Calculated properties

Formula & Symmetry & Case & Functional & Remark & Result \\
\hline
Si2SO3 & C2 & - & r2SCAN & - & formation energy -2.4 eV/atom \\
Ni3Ta4 & Cmmm & - & r2SCAN & - & density of states within about 0.4 eV of the Fermi level 0.860 states/eV per atom \\
Mn5ZnGa4 & P4/mmm & (101) surface, 7.9 Å film & r2SCAN & - & density of states within about 0.2 eV of the Fermi level 0.511 states/eV per atom; spin polarisation near the Fermi level -19.70 %; largest spin moment on one atom 4.112 μB \\
CsPSSe2 & Immm & (110) face, 22.7 Å slab & SCAN+rVV10 & - & ionization energy 5.1 eV \\
Cu4Sc3Si2 & P-62m & (10-10) face, 16.4 Å slab & WC & - & work function 3.1 eV \\
Ag2ZnSnSTe3 & Cm & As substituting for Te (site 2 of 2), 1 in 12 & PBEsol & - & substitution energy 0.6 eV \\
GaTi6Si & P-6m2 & neutral gallium-on-titanium antisite defect (site 1 of 2), pure-element reservoirs, 24-atom supercell & PBEsol & - & formation energy 0.0 eV \\
InSb2O4Br & P4/mmm & neutral bromine vacancy, pure-element reservoirs, 32-atom supercell & HSE06 & doubtful: it includes the strain energy of another functional's geometry & formation energy 2.6 eV \\